First-principles data

Crystal, System, Method, Remark, Energy cost of releasing the etch product from the surface into the gas phase [eV]
"fluorinated monoclinic ZrO2(-111), with 18.0 F per nm²", "reaction Zr(NMe2)4* → Zr vacancy + Zr(NMe2)4(g) at a top Zr atom (originally bonded to 6 F; already out on the surface, 6.4 Å from its lattice site), in a rebuilt form of the surface, 1.33 nm² cell", rev-vdW-DF2//r2SCAN+rVV10, "not checked against measurements; includes a rearrangement of the surface; the surface has many rebuilt forms, and lower ones may exist; the surface is metastable, as it has a lower form", 2.74
MgF2 (110) surface, "reaction Mg(OH)2* → Mg vacancy + Mg(OH)2(g) at a top Mg atom (originally bonded to 5 F), 1.58 nm² cell", HSE06-D3(BJ)//r2SCAN+rVV10, not checked against measurements, 6.19
Ni(111) with an adatom, "reaction Ni(tfac)2* → Ni(tfac)2(g) (tfac = trifluoroacetylacetonate) at the added Ni atom (originally bonded to 3 Ni), 1.30 nm² cell", RPBE//r2SCAN+rVV10, not checked against measurements; another spin state is close in energy; crowded by its periodic images, -1.87
"ScF3(100), fivefold site", "reaction Sc(OiPr)2* + F* → Sc vacancy + ScF(OiPr)2(g) at a top Sc atom (originally bonded to 5 F), 1.62 nm² cell", rev-vdW-DF2//r2SCAN+rVV10, not checked against measurements; a state may be metastable; includes a rearrangement of the surface; the vacancy's form may be peculiar to r2SCAN+rVV10, 5.18
GaF3(01-12) surface with one added formula unit of GaF3, "reaction GaBr* + 2 F* → GaF2Br(g) at the added Ga atom (originally bonded to 6 F), 2.01 nm² cell", rev-vdW-DF2//r2SCAN+rVV10, not checked against measurements, 2.08
sixfold-coordinated site on the α-AlF3 (01-12) surface, "reaction AlBr* + 2 F* → Al vacancy + AlF2Br(g) at a top Al atom (originally bonded to 6 F), 1.92 nm² cell", rev-vdW-DF2//r2SCAN+rVV10, not checked against measurements, 4.67
(100)-oriented β-ZrF4 surface, "reaction Zr(NMe3)* + 4 F* → Zr vacancy + ZrF4(NMe3)(g) at a top Zr atom (originally bonded to 6 F), 1.54 nm² cell", HSE06-D3(BJ)//r2SCAN+rVV10, not checked against measurements, 3.62
NiF2 (110) surface, "reaction Ni(Me2amd)2* → Ni vacancy + Ni(Me2amd)2(g) (Me2amd = N,N'-dimethylacetamidinate) at a top Ni atom (originally bonded to 5 F), 1.20 nm² cell", r2SCAN+rVV10, not checked against measurements; crowded by its periodic images, 4.63
MnCl2(10-14), "reaction Mn(PF3)2* + 2 Cl* → Mn vacancy + MnCl2(PF3)2(g) at a top Mn atom (originally bonded to 5 Cl), 1.58 nm² cell", HSE06-D3(BJ)//r2SCAN+rVV10, not checked against measurements; a state may be metastable, 2.42
fluorinated α-Al2O3(0001) with 10.2 F/nm², "reaction Al(CH3)* + 2 F* → Al vacancy + AlF2(CH3)(g) at a top Al atom (originally bonded to 3 F and 3 O), in a rebuilt form of the surface, 1.37 nm² cell", RPBE//r2SCAN+rVV10, "not checked against measurements; a state may be metastable; the surface has many rebuilt forms, and lower ones may exist", 2.70
"fluorinated MgO(111), with 13.1 F per nm²", "reaction MgCl* + F* → Mg vacancy + MgFCl(g) at a top Mg atom (originally bonded to 3 O and 3 F), 1.22 nm² cell", r2SCAN+rVV10, not checked against measurements, 6.22
amorphous HfOF2, "reaction Hf(NMe2)3* + F* → Hf vacancy + HfF(NMe2)3(g) at a top Hf atom (originally bonded to 6 F), 1.39 nm² cell", r2SCAN+rVV10, not checked against measurements; one site of one small amorphous model, 3.84
CdF2 (111) surface, "reaction Cd(Me2amd)* + F* → Cd vacancy + CdF(Me2amd)(g) (Me2amd = N,N'-dimethylacetamidinate) at a top Cd atom (originally bonded to 7 F), 1.50 nm² cell", r2SCAN+rVV10, not checked against measurements; a state may be metastable, 4.48
"fluorinated rutile SnO2(110), with 9.3 F per nm²", "reaction SnBr* + 3 F* → Sn vacancy + SnF3Br(g) at a top Sn atom (originally bonded to 5 O and 1 F), 1.29 nm² cell", RPBE//r2SCAN+rVV10, not checked against measurements; sensitive to the slab's thickness, 2.27
fluorinated bixbyite In2O3(111) with 3.4 F/nm², "reaction In(CH3COO)2* + F* → In vacancy + InF(CH3COO)2(g) at a top In atom (originally bonded to 3 O and 3 F), 1.78 nm² cell", ωB97M-V//r2SCAN+rVV10, not checked against measurements; a state may be metastable, 5.97
(111)-oriented β-PbF2 surface, "reaction PbI* + F* → Pb vacancy + PbFI(g) at a top Pb atom (originally bonded to 7 F), 1.35 nm² cell", HSE06-D3(BJ)//r2SCAN+rVV10, not checked against measurements; may include a rearrangement of the surface; the vacancy's form may be peculiar to r2SCAN+rVV10, 3.12